DFT results

ωB97X-D3(BJ) predicts that gaseous VS⁺ (triplet, cation of: vanadium monosulfide) has a distance between V and S of 1.987 angstrom.
ωB97X-D3(BJ) predicts that gaseous VS2⁻ (triplet, anion of: vanadium disulfide) has a vanadium–sulfur distance (centre to ligand) of 2.099 angstrom and a sulfur–vanadium–sulfur angle of 137 deg.